First-principles data

The (001) surface of In31OsTe16S32 (space group Cm) was studied in r²SCAN+rVV10 (remark: may be polar), where its surface energy equals 0.52 J/m2.

Within r²SCAN+U, Ca2NiTeO6 (space group P21/c) is found to have a mean atomic volume of 11.6 Å³/atom.

The (100) surface of Na4BaGe2Si10B2O30 (space group P-1) was studied in r2SCAN, where its surface energy equals 1.11 J/m2.

Measurements on Mg2GeO4 (spinel, Fd-3m) find an optical gap of 5.1 eV (film, spectroscopic ellipsometry). Within PBE0, γ-magnesium orthogermanate is found to have a calculated bandgap of 5.99 eV.

The (011) surface of La3Mg4Rh4 (space group Immm) was studied in r2SCAN, where its work function equals 2.86 eV.

Within r²SCAN+rVV10, Mn2FeSn3 (space group Cmmm) is found to have a specific surface energy of the easiest face in its most favourable termination of 0.67 J/m2 and a work function Φ for the most stable facet and termination of 4.70 eV.

Ti5Ni2Zn4 (space group I4/mmm, #139) was studied in r2SCAN (remark: the magnetic order is undecided), where its highest magnetic moment on any atom equals 0.72 μB, its μ0M equals 0.06 T, its abs((N_↑ − N_↓)/(N_↑ + N_↓)) at EF equals 3 % and its energy gain of the FM state over the most stable alternative spin configuration equals -2 meV per magnetic atom.

CaScBi (space group I4/mmm, #139) was studied in PBEsol, where its bulk modulus equals 47 GPa.